Within revPBE, tetragonal HfSn2O6 in I4/mmm, no. 139 (remark: doubtful: it includes the strain energy of another functional's geometry) is found to have a formation energy of -1.8 eV/atom.
monoclinic TiPt3Si4 in Pm, no. 6 was studied in DFT-PBE, where its formation energy equals -0.6 eV/atom.
rhombohedral AlVC2 in R3m, no. 160 was studied in DFT-r2SCAN (remark: doubtful: it includes the strain energy of another functional's geometry), where its formation energy equals 0.0 eV/atom.
CdZn5S5Te in P3m1 was studied in DFT-PBE, where its formation energy equals -0.7 eV/atom.
hexagonal La4TiCAs4 in P-6m2, no. 187 was studied in DFT-PBE (remark: doubtful: it includes the strain energy of another functional's geometry), where its formation energy equals -0.7 eV/atom.
Within DFT-PBEsol, orthorhombic BiOF in Fddd, no. 70 is found to have a formation energy of -1.9 eV/atom.
PdPt5 in P-6m2 was studied in SevenNet-l3i5 (machine-learned potential), where its formation energy equals 0.0 eV/atom.
Within rVV10, PtLi3Sn4 in P2/m (remark: doubtful: it includes the strain energy of another functional's geometry) is found to have a formation energy of -0.3 eV/atom.
Within DFT-PBEsol, monoclinic Co2Pd3Ni3Ge8 in Pm, no. 6 (remark: doubtful: it includes the strain energy of another functional's geometry) is found to have a formation energy of -0.3 eV/atom.
rhombohedral Ga5AlAs6 in R3, no. 146 was studied in DFT-PBE, where its formation energy equals -0.4 eV/atom.
Within DFT-PBEsol, rhombohedral Sc2GaAlO6 in R3, no. 146 (remark: doubtful: it includes the strain energy of another functional's geometry) is found to have a formation energy of -3.0 eV/atom.
NiAs-type AlAs in P63/mmc, no. 194 was studied in PBE+D3(BJ), where its formation energy equals -0.3 eV/atom. Experiment gives AlAs (F-43m) a formation enthalpy of -120 kJ/mol, or -0.6 eV/atom.
Within r2SCAN+rVV10, trigonal NbSSe in P-3m1, no. 164 (remark: doubtful: it includes the strain energy of another functional's geometry) is found to have a formation energy of -1.1 eV/atom.
Within DFT-PBEsol, rhombohedral Sn2PbSi2 in R3m, no. 160 is found to have a formation energy of 0.2 eV/atom.
Within DFT-r2SCAN, trigonal AlBNAs in P3m1, no. 156 is found to have a formation energy of -0.7 eV/atom.
hexagonal ordered Zr0.5Hf0.5N in P-6m2, no. 187 was studied in DFT-PBE, where its formation energy equals -1.7 eV/atom.
In2Al2P3Sb in Amm2 was studied in PET-OMat-S (machine-learned potential), where its formation energy equals -0.3 eV/atom.
Within PW91, rhombohedral BaTiO3 in R3m, no. 160 is found to have a formation energy of -3.3 eV/atom. As measured, BaTiO3 (P4mm) has a formation enthalpy of -1659.8 kJ/mol (298 K).
Cd3CS in Pmmm was studied in DFT-PBE, where its formation energy equals 0.4 eV/atom.
Within DFT-r2SCAN, rhombohedral Al4Ga3P5As2 in R3m, no. 160 (remark: doubtful: it includes the strain energy of another functional's geometry) is found to have a formation energy of -0.6 eV/atom.
Within SevenNet-l3i5 (machine-learned potential), rhombohedral PbHfO2F2 in R3m, no. 160 is found to have a formation energy of -2.8 eV/atom.
Within r2SCAN+rVV10, tetragonal Sr2BiNbO6 in P4/mmm, no. 123 (remark: doubtful: it includes the strain energy of another functional's geometry) is found to have a formation energy of -2.6 eV/atom.
monoclinic ordered SnS0.25Te0.75 in Pm, no. 6 was studied in WC (remark: doubtful: it includes the strain energy of another functional's geometry), where its formation energy equals -0.3 eV/atom.
Within DFT-PBE, Nb3V2CN4 in Amm2 (remark: doubtful: it includes the strain energy of another functional's geometry) is found to have a formation energy of -1.0 eV/atom.
Within SevenNet-0 (machine-learned potential), monoclinic LaScTa2O8 in Cm, no. 8 is found to have a formation energy of -3.2 eV/atom.
tetragonal P2TaOsO8 in I-4, no. 82 was studied in SevenNet-0 (machine-learned potential), where its formation energy equals -1.6 eV/atom.
orthorhombic Y2ZrNb in Pmm2, no. 25 was studied in DFT-PBEsol, where its formation energy equals 0.2 eV/atom.
cubic perovskite SrNbO3 in Pm-3m was studied in DFT-PBE (remark: doubtful: it includes the strain energy of another functional's geometry), where its formation energy equals -2.7 eV/atom.
Within DFT (LDA), trigonal Pb3C2Ge in P3m1, no. 156 (remark: doubtful: it includes the strain energy of another functional's geometry) is found to have a formation energy of 1.2 eV/atom.
Within DFT-PBEsol, Ti2VPt in Fm-3m is found to have a formation energy of -0.5 eV/atom.
TaVCN in P31m was studied in PET-OMAD-S (machine-learned potential), where its formation energy equals -0.8 eV/atom.
trigonal ZrSi3O8 in P3, no. 143 was studied in SevenNet-l3i5 (machine-learned potential), where its formation energy equals -2.9 eV/atom.